Computed values

Compound & Symmetry & Theory & Highest polar LO phonon frequency [cm-1] \\
\hline
AuPO4 & C2/c & DFT-r2SCAN & 1115 \\
LiFeMoO$_{4}$Cl & #11 & r²SCAN+U and HSE06 & 983 \\
lithium zinc antimonide LiZnSb & #216 & DFT-r2SCAN & 314 \\
Li2TeO4 & P4122 & DFT-r2SCAN & 820 \\
yttrium sulfide YS$_{2}$ & #12 & DFT-r2SCAN & 325 \\
perovskite BiInO$_{3}$ & #33 & DFT-r2SCAN & 595 \\
RbTi2(PO4)3 & R-3c & DFT-r2SCAN & 1217 \\
AgCoRhF6 & P312 & r²SCAN+U and HSE06 & 557 \\
potassium copper phosphide K$_{3}$Cu$_{3}$P$_{2}$ & #166 & DFT-r2SCAN & 384 \\
calcium lanthanum titanium oxide CaLa$_{3}$Ti$_{4}$O$_{12}$ & #6 & PBEsol+U & 698 \\
cobalt rhodium oxide Co$_{5}$RhO$_{8}$ & #166 & r²SCAN+U and HSE06 & 709 \\
Sn3GeS4 & Pm & r²SCAN and r²SCAN+rVV10 & 314 \\
SiTe$_{2}$ & #14 & r²SCAN and r²SCAN+rVV10 & 402 \\
BiPtSbO6 & P-31c & DFT-r2SCAN & 656 \\
β-K2SO4-type Ba$_{2}$SiO$_{4}$ & - & DFT-r2SCAN & 979 \\
RbAsO$_{2}$ & #57 & DFT-r2SCAN & 856 \\